First-principles data

- substitutional defect Ta_Pt in an unsupported 1T-PtSe2 sheet one monolayer thick: HSE06 (remark: a charge is only barely stable) maximum stable charge state 1 e, most negative stable charge state -1 e
- Si vacancy with added 2 H near the interface of SiO2 on Si(001) (model 3), Si side of interface 1, d = 3.4 Å: r2SCAN (remark: one site in one model; a nearby site is lower; a lower state of another sort isn't counted; includes a wider rearrangement of the stack; not checked against measurements) E_bind(2 H) referenced to free atoms, positive for binding, q = 0 for both initial and final states 6.00 eV, binding energy (positive if bound) relative to 2 free H atoms (Fermi level at the VBM of Si) 6.00 eV, binding energy (positive if bound) relative to 2 free H atoms (Fermi level at mid-gap of Si) 6.00 eV
- gaseous HfCpH3, name: (cyclopentadienyl)trihydridohafnium: B2GP-PLYP-D3(BJ)//ωB97X-D3(BJ) (remark: not checked against measurements) vertical IP 9.78 eV, adiabatic ionisation energy to the rearranged cation 7.95 eV, EA_vert 0.07 eV, electron affinity (adiabatic) 0.29 eV, first VDE of the corresponding monoanion 0.50 eV
- amorphous Al2O3 surface bearing 7.2 OH groups per nm², reaction MoCl5 → MoCl4* + Cl* at a full inhibitor layer of ethanol (bound by EtOH + OH* → C2H5O* + H2O; 5.4 per nm²), at a gas pressure of 10 Pa, in a 1.11 nm² simulation cell: transition-state theory on optB88-vdW//r2SCAN+rVV10 (remark: not checked against measurements; from a constrained structure, not a true saddle; one patch of a glass that a learned potential made; the slab has a lower form; the top may be a constrained point on the way into the layer; with estimated vibrations) log10(k/s⁻¹) from the adsorbed state at 400 °C 4.4
- an extra O atom in amorphous Ir45Ta55, mean over cells: r2SCAN (remark: not checked against measurements; a learned potential made the glass) zero-point correction to the activation energy of permeation (from triplet O2 gas) 0.02 eV
- bare Co(0001), surface Co atom (bonded to 2 H and 9 Co; 0.1 Å above the adsorbate-free surface's top heavy atom) beside reacted Si2H6 (split into H4Si2 (on Co) and 2 × H (on Co)), coverage 1.19 per nm²: PBEsol ΔSCF on r2SCAN+rVV10 geometries (remark: its lab check passed, but had no case like this; its calibration, in a metal, may not carry over; other products may be lower; about the mean of a spin-split line) Co 2p3/2 XPS peak position on a Fermi-referenced binding-energy scale calibrated with one measured line 778.18 eV
- gas-phase dissociation Ru(Me-amd)(CO)⁺ → Ru(CO) + Me-amd⁺ (rearranged), Me-amd: N,N'-dimethylacetamidinato: ωB97M-V//ωB97X-D3(BJ) (remark: not checked against measurements) dissociation energy D_0 5.15 eV
- monoclinic GaAl7N8 (space group Cm, monoclinic), Si(Al) defect, ordered alloy, Wyckoff position 4b coordinated by 4 N atoms at 1.89 Å on average, using elemental reservoirs: HSE06 (remark: not checked against measurements) formation energy with the Fermi level at midgap 0.55 eV, equilibrium charge state for a mid-gap Fermi level 1 e, defect formation energy at the valence band maximum (q = +1) -2.07 eV